Calculated properties

At the r2SCAN level, MnFeNi₆ (Fm3̄m) shows a DOS near EF (about ±0.4 eV) of 0.524 states/eV per atom, a spin polarization near EF of -41.29 % and a largest atomic spin magnetic moment of 3.518 μB.
At the PBEsol level, Al replacing Si (site 2 of 2) in ordered Ge₀.₇₅Si₀.₂₅ (P3m1) (1 in every 8 substituted) shows a lattice parameter along the a axis of 3.962 Å, a length of lattice vector c of 13.11 Å, a ⟨d⟩ from the doped site to its 4 NNs of 2.448 Å and a ΔV_atom/V_atom of 0.527 %.
At the HSE06 level, an atomically thin sheet of PdPtBr₂Cl₂ (remark: doubtful: it includes the strain energy of another functional's geometry) shows an alloy formation energy referenced to the corresponding PdPtCl₄ and PdPtBr₄ sheets of -1.005 meV atom⁻¹.
At the PBEsol+D3(BJ) level, Ge replacing Ga in GaBP₂ (P3m1) (1 in every 9 substituted) (remark: doubtful: it includes the strain energy of another functional's geometry) shows a substitution energy of 0.87 eV.
According to PBE, a (001) film of HfVGe (about 7 Å thick (on the ordered crystal's own axes)) has an electron work function of 3.17 eV.
At the PBE level, Ga2NP (P3m1) (remark: doubtful: it includes the strain energy of another functional's geometry) shows a formation enthalpy of -0.13 eV/atom.
According to PBE+D3(BJ), ordered In₀.₅Ga₀.₅S (R3m) has a lattice parameter along the a axis of 3.721 Å, a length of lattice vector c of 23.59 Å, a D_calc of 4.379 g/cm³, a nearest-neighbor distance averaged over all atoms of 2.440 Å and a mean interlayer distance of 7.862 Å.
According to PBE, the (110) surface of B2 LaHg (t_film = 13.8 Å) has an electron work function of 3.14 eV.